Calculated properties

K2Ti4O9 (P-3c1) by DFT (r2SCAN) → V/N 12.9 Å^3/atom
Sn4Os3O14 (Pnnm) by DFT (r2SCAN) → K_0 234 GPa
ilmenite TiSnO3 by DFT (r2SCAN) → ΔH_f -2.55 eV atom⁻¹
ScIn3P4 (P6_3mc), (11-20)-oriented surface by r2SCAN+rVV10 → surface energy per unit area 0.78 J/m^2
Bi3SbTe2 (C2/c), (10-1)-oriented surface by r2SCAN+rVV10 → surface energy per unit area 0.36 J/m^2
MnSc2Se2S2 (Cm), (010)-oriented surface by DFT (r2SCAN) → r²SCAN adsorption energy E_ads of molecularly adsorbed H2 -0.19 eV
elpasolite Rb2NaFeF6 by r2SCAN+U → average surface energy γ_avg of the Wulff particle 0.51 J/m^2, flatness of the minimum-surface-energy crystal shape 1, equilibrium crystal shape (ECS) elongation 1, equilibrium morphology sphericity 0.98, energy of formation for a particle 5 nanometres in size -2.916 eV atom⁻¹
Zr3Te (I-4), (101)-oriented surface by DFT (r2SCAN) → surface energy per unit area 1.27 J/m^2
Ta2Ir2GaAs (I-42d), (101)-oriented surface by DFT (r2SCAN) (remark: may be polar) → surface energy per unit area 2.50 J/m^2
CuNbO3 (P-1) by r2SCAN+U → net spin moment 0.00 Bohr magnetons per atom
ordered Mg0.25Cd0.5Zn0.25GeN2 (P1) by HSE06+D3 → ΔH_f -0.30 eV atom⁻¹
Mg3ZnO4 (Pmn21) by HSE06 with spin-orbit coupling where it matters, at 300 K → HSE06 electron DOS mass 0.35 m_e
Ho3CuGeS7 (P63) by DFT (r2SCAN) → V/N 20.2 Å^3/atom
chalcopyrite Ga0.5Al0.5N by DFT (r2SCAN) → K_0 203 GPa
Na3LuBi2Te6 (C2/m), (10-1)-oriented surface by r2SCAN+rVV10 → ionisation energy 4.98 eV
NaLa12Sn2VO24 (R-3) by DFT (r2SCAN) (remark: the magnetic order is undecided) → max. atomic moment 1.59 μ_B, magnetization 0.03 T, energy change from FM to the most stable non-FM ordering 0.0 meV per magnetic atom